- p(2×2)-reconstructed Si(100) (initially bare, buckled dimers) after an uptake of 13.5 F atoms nm⁻², one impact of a neutral 5 eV H atom, incident along the normal, aimed at a point 0.1 Å from the highest Si atom, on a line that passes 1.30 Å from F 0.8 Å above the top and 1.50 Å from F 0.6 Å above the top, slab at 0 K, depths below the host's highest atom, negative above it: r²SCAN molecular dynamics (remark: one trajectory, not a mean) shortest projectile–atom distance in the 12.7 fs snapshot 1.97 Å, shortest projectile–atom distance in the 14.8 fs snapshot 2.45 Å, shortest projectile–atom distance in the 16.9 fs snapshot 2.35 Å, shortest projectile–atom distance in the 19.1 fs snapshot 2.42 Å, shortest projectile–atom distance in the 21.2 fs snapshot 2.65 Å, shortest projectile–atom distance in the 23.4 fs snapshot 2.99 Å